Calculated properties

In3Al3P3Sb2As (10-10) in P31m, 18.9 Å film by DFT (LDA) (remark: doubtful: it includes the strain energy of another functional's geometry) => surface formation energy 0.40 J m-2